r²SCAN gives interstitial C (C_i) in Ga2 Ge1 Mg1 N4 in No. 121 a relaxation volume of one C interstitial of 14.3 Å³ and a Δμ_tot of the cell upon incorporation of a single C atom of 0.00 Bohr magnetons.